α-cristobalite SiO₂(101) surface with 4.9 single silanol groups per nm², band of the O-H stretch of weakly hydrogen-bonded OH bonded to Si (the higher in wavenumber of 2 such; 2 modes per cell) at the reacting site before the step O-SiMe3* + SiCl4 → O-SiCl3* + SiMe3Cl (earlier: SiMe3(NMe2) binds at O-H and loses NMe2 as HNMe2), cell area 1.6 nm² by PBEsol (remark: not checked against measurements) → integrated IR absorption intensity per cell, polarised along the surface normal 0.4 km/mol
hydroxylated (1̄11) face of monoclinic-phase HfO₂ with singly coordinated OH at 2.3 nm⁻² and bridging OH at 2.3 nm⁻², band of the bend of OH bonded to two Hf (the 5th highest in wavenumber of 6 such; one mode per cell) at the reacting site after the step O-H* + TaCl5 → O-TaCl4* + HCl, cell area 1.3 nm² by r²SCAN+rVV10 (remark: not checked against measurements; the product may have lower forms; less sure, as it couples to atoms that were held) → integrated IR absorption intensity per cell, polarised along the surface normal 8.1 km/mol
(101̄0) surface of AlN with one OH group bonded to each outermost aluminum and one hydrogen atom to each outermost nitrogen, band of the O-H stretch of weakly hydrogen-bonded OH bonded to Al (one mode per cell) at the reacting site after the step O-H* + HfCl4 → O-HfCl3* + HCl, cell area 0.9 nm² by PBEsol (remark: not checked against measurements; the product may have lower forms) → integrated IR absorption intensity per cell, polarised along the surface normal 17 km/mol
(2×1)-reconstructed Si(100) surface with each dimer atom capped by a single H, band of the C-C stretch of CH3 bonded to C (mixed with the N-C stretch of CH2 bonded to C and N; the 3rd highest in wavenumber of 3 such; 2 modes per cell) at the reacting site after the step Si-H* + Hf(NEtMe)4 → Si-Hf(NEtMe)3* + HNEtMe, cell area 1.2 nm² by PBEsol (remark: not checked against measurements; the product may have lower forms) → integrated IR absorption intensity per cell, polarised along the surface normal 3.7 km/mol